Computed values

compound, system, method, remark, initial-state Ga 1s core-level shift (CLS) from the mean Ga binding energy in the defect-free film [eV], initial-state ΔBE(Ga 1s) vs. the same atom without the defect [eV]
amorphous InGaZnO4, "Ga atom (bonded to 5 O; 3.93 Å from the defect) at interstitial H (charge -1; as a hydroxyl; nearest metals In at 2.5 Å, Ga at 2.6 Å, Ga at 2.7 Å, In at 2.8 Å and Ga at 2.9 Å)", DFT-r2SCAN, "not checked against measurements; a learned potential made the glass; metals trap two of the electrons, and in HSE06 such forms are almost never as stable as charge +1; without the cell's charged background, about 0.2 eV higher per unit of positive charge; with the core hole its sign may differ", -0.15, 0.10